Simulation summary

crystal, symmetry, case, functional, remark, absorption onset (α = 1 μm⁻¹) [eV]
RbCuO, I4/mmm, -, "an independent-particle absorption spectrum (r2SCAN, shifted to HSE06's gap)", 0.34 eV above the gap, 3.10
CsAgSnF6, P312, -, "r2SCAN with independent particles and HSE06's gap, where absorption reaches 1 per μm", 1.13 eV above the gap, 5.77
Cs2AgSbCl6 double perovskite, Fm-3m, "gap: HSE06, wavelength: 589, thickness: 500", "r2SCAN+rVV10 with independent particles and HSE06's gap, where absorption reaches 1 per μm", "by direct transitions alone, 1.11 eV above the indirect gap", 3.26
Cu3K2CsAs2, R-3m, "gap: own, wavelength: 589, thickness: 500", "r2SCAN+rVV10 with independent particles and r2SCAN+rVV10's gap, where absorption reaches 1 per μm", -, 1.26